HISS run on BaMgS2 in Pnma, (001) surface, 6.9 Å film finished: ionisation energy = 6.77 eV
DFT-r2SCAN run on tetragonal MoFeRh14 in P4/mmm, Ag_Rh (site 2 of 5), 1-in-28 replacement (remark: doubtful) finished: electronic density of states near the Fermi level (within about 0.4 eV) = 1.037 states/eV per atom, spin polarization near EF = 1.00 %, net spin magnetization integrated over the cell = 6.902 μB, maximum atom-resolved spin moment = 3.427 μB